Computed values

Q: What does r2SCAN give for MgInSnSb (P4mm) (+0.75% uniaxial strain along [001])?
A: The mean transverse strain is -0.276 %.

Q: What does PET-OMat-S (machine-learned potential) give for InAl4As4Sb (I-4m2)?
A: The elastic constant C44 is 42.59 GPa, the Poisson's ratio (Hill average) is 0.264, the Vickers hardness (empirical estimate) is 4.983 GPa, the longitudinal speed of sound in a polycrystal is 4.996 km/s, the transverse speed of sound in a polycrystal is 2.829 km/s and the elastic Debye temperature is 316.4 K.

Q: What does r2SCAN give for Ta2W3C2N3 (P3m1)?
A: The density of states within about 0.2 eV of the Fermi level is 0.192 states/eV per atom.

Task: estimate the PBEsol result for PdPtTi2 (Pm).
Answer: mean distance from the Pt site to its 12 nearest neighbours 2.773 Å

Task: estimate the r2SCAN+rVV10 result for C18H12N4 (P-1) ((001) plane strained biaxially by -1.5%) (remark: doubtful).
Answer: hole mass (harmonic mean over directions) 0.850 m_e

Task: estimate the PBEsol result for MgCo6GaC2 (Fm-3m).
Answer: volume 10.2 Å³ per atom

Task: estimate the r2SCAN+rVV10 result for CoPtSe4 (P2/c).
Answer: volume 19.1 Å³ per atom

Task: estimate the PBEsol result for BaPbIrGe2 (I4mm).
Answer: elastic constant C33 137.6 GPa, elastic constant C44 32.37 GPa, Poisson's ratio (Hill average) 0.296, longitudinal speed of sound in a polycrystal 3.742 km/s, transverse speed of sound in a polycrystal 2.014 km/s and elastic Debye temperature 234.7 K

Q: What does HSE06 give for YBa2Ag3O6 (P4/mmm) (under 12 GPa)?
A: The theoretical band gap is 0.00 eV.

Task: estimate the HSE06 result for SnNS3 (R-3) ([11-20] axis strained uniaxially by -1.2%).
Answer: density of states within about 0.2 eV of the Fermi level 0.160 states/eV per atom

Q: What does rev-vdW-DF2 give for Sc2S2Te (Immm)?
A: The lowest optical phonon at the zone centre (negative if imaginary) is 47.66 cm⁻¹.

Q: What does HSE06 give for Be2Zn3Se3Te2 (Cm)?
A: The theoretical band gap is 2.62 eV.

Task: estimate the PBEsol result for KGaGeO4 (I-4).
Answer: electron effective mass 0.44 electron masses

Task: estimate the r2SCAN result for LaSn2BiO6 (R-3) ([11-20] axis strained uniaxially by +1.5%).
Answer: lattice constant c 13.99 Å, density 6.757 g/cm³, mean distance to the nearest neighbour 2.171 Å, shortest distance from Sn to its first shell of neighbours 2.219 Å, longest distance from Sn to its first shell of neighbours 2.254 Å and mean transverse strain -0.541 %

Task: estimate the HSE06 result for zinc-blende SiGe (F-43m).
Answer: lattice constant a 5.551 Å, density 3.911 g/cm³, mean distance to the nearest neighbour 2.404 Å, shortest distance from Si to its first shell of neighbours 2.404 Å and longest distance from Si to its first shell of neighbours 2.404 Å

Q: What does MACE-MPA-0 (machine-learned potential) give for La4PdAuSn8 (Cm)?
A: The lowest optical phonon at the zone centre (negative if imaginary) is 17.28 cm⁻¹.